wurtzite InN in P6₃mc, No. 186, point defect Ag_In by DD-RSH-CAM => d_NN(Ag–N) at q = +2 2.07 Å, Δr(Ag) from the lattice site, q = +2 0.91 Å
BN in F-43m, interstitial Ag by DFT (r2SCAN) (remark: the guest may have taken a host atom's site) => d_NN(Ag–N) at q = +1 1.93 Å, d_NN(Ag–N) at q = -1 1.92 Å